Computed values

| Crystal | System | Theory | Remark | Energy relative to 0.125 perovskite SrTiO3 + 0.875 perovskite SrHfO3 [meV per formula unit] |
|---|---|---|---|---|
| perovskite-phase SrTiO3 with Hf occupying 7 of the Ti sites in 8 formula units | single quasirandom atomic arrangement, relaxed to σij = 0 | r²SCAN+rVV10 | not checked against measurements | 37.3 |